Calculated properties

1. clinopyroxene magnesium metagermanate in #15: r²SCAN net magnetic moment μ 0.00 μ_B/atom
2. Fe5S8 in P4332: r2SCAN+rVV10 net magnetic moment μ 0.35 μ_B/atom
3. MgHfZn2 in Fm-3m: r²SCAN net magnetic moment μ 0.00 μ_B/atom
4. YAl3Se6 in P2/m: r2SCAN+rVV10 net magnetic moment μ 0.00 μ_B/atom
5. B2 hafnium mononitride: r²SCAN net magnetic moment μ 0.07 μ_B/atom
6. Fe₄CoAl₄Ge in #83: r²SCAN net magnetic moment μ 0.00 μ_B/atom
7. hafnium(IV) carbonate in #147: r2SCAN+rVV10 net magnetic moment μ 0.00 μ_B/atom
8. Cu3MgGeTc3O12 in R3: r2SCAN+U net magnetic moment μ 0.00 μ_B/atom
9. Ba₃YInSb₄ in #58: r²SCAN net magnetic moment μ 0.00 μ_B/atom
10. Cu15Fe3Sc15GaAlTiO38N in P3: r2SCAN+U net magnetic moment μ 0.00 μ_B/atom
11. Zr₃Co₂Pd₂In₂Sb in #119: BEEF-vdW (remark: the magnetic order is undecided) net magnetic moment μ 0.24 μ_B/atom
12. Ba3LaCuAs4 in P2/c: r²SCAN net magnetic moment μ 0.00 μ_B/atom
13. Cs₂BiH in #107: r²SCAN net magnetic moment μ 0.00 μ_B/atom
14. CoPd₄Zn₃ in #139: r²SCAN (remark: the magnetic order is undecided) net magnetic moment μ 0.28 μ_B/atom
15. LaRuB in #62: r²SCAN net magnetic moment μ 0.00 μ_B/atom
16. MgZnBe4N4 in R3m: r²SCAN net magnetic moment μ 0.00 μ_B/atom
17. ScS₂ in #13: r²SCAN net magnetic moment μ 0.00 μ_B/atom
18. La₂NiInO₆ in #11: r2SCAN+U net magnetic moment μ 0.00 μ_B/atom
19. Li₂Y₂Sn₂Mo₉O₂₄ in #160: r2SCAN+rVV10 net magnetic moment μ 0.00 μ_B/atom
20. Mg₃FeRu₃Sb₂TeO₂₀ in #35: r²SCAN (remark: the magnetic order is undecided) net magnetic moment μ 0.11 μ_B/atom
21. V8WGe in Amm2: r²SCAN net magnetic moment μ 0.00 μ_B/atom
22. Zn2OTe in P21: r2SCAN+rVV10 net magnetic moment μ 0.00 μ_B/atom
23. Th₂TaIr₅O₂ in #139: r²SCAN net magnetic moment μ 0.00 μ_B/atom
24. lithium cyanide in #63: r²SCAN net magnetic moment μ 0.00 μ_B/atom